Calculated properties

compound & symmetry & system & functional & ionization energy [eV] \\
\hline
HfNF & F$\bar{4}$3m, No. 216 & (110) surface plane, 9.1 Å film & DFT (PBEsol) & 5.04 \\
Ge$_{2}$STe & Cm, No. 8 & (010) surface plane, 10.0 Å film & DFT (PBEsol) & 4.71 \\